Calculated properties

Crystal  Symmetry  Functional  Elastic constant C13 [GPa]  Elastic constant C33 [GPa]  Elastic constant C44 [GPa]  νH  Speed of sound (longitudinal, polycrystalline) [km/s]  Isotropic aggregate VS [km/s]
tetragonal InMoHf2  P4/mmm, tetragonal  HSE06 hybrid DFT  93.92  170.0  61.36  0.299  4.254  2.277
tetragonal TaW3  P4/mmm, tetragonal  DFT (PBEsol)  197.2  495.7  123.0  0.306  5.007  2.648